Calculated properties

ωB97M(2) with measured sublimation enthalpies predicts that the reaction Ru(CH2CHCHCH2)(PhEt)(g) + 8/7 chd(g) → Ru(s) + PhEt(g) + 38/21 C6H6(g) + 15/7 H2(g) (PhEt: ethylbenzene, chd: 1,3-cyclohexadiene) (remark: the same calculation in ωB97M-V missed its lab check) has a reaction enthalpy at 298 K of -1.07 eV.
ωB97M(2) with measured sublimation enthalpies gives the reaction 3 MoO2F2(g) + 4 CH3CH2OH(g) → Mo(s) + 2 MoOF3(g) + 8 CO(g) + 12 H2(g) (remark: the same calculation in ωB97M-V missed its lab check) a reaction enthalpy at 298 K of 11.41 eV.